Compound & Space group & Theory & Calculated VBM–CBM gap [eV] \\
\hline
ZrI$_{3}$ & Pmmn, #59 & rev-vdW-DF2 & 0.0 \\